DFT results

Crystal; System; Method; Remark; Quadrupole coupling C_Q of ¹⁷O [MHz]
low-density a-InGaZnO₄ model with ρ = 5.53 g·cm⁻³; "O atom (bonded to 3 Ga; 2.58 Å from the defect) at interstitial H (charge -1; as H on metal; nearest metals Ga at 1.7 Å, Ga at 2.0 Å, Zn at 2.9 Å, Ga at 2.9 Å and Ga at 3.4 Å)"; LAK on r2SCAN geometries; "such values missed their lab check; a learned potential made the glass; usually not the lowest form at this charge; includes a lasting rearrangement of the glass"; 4.82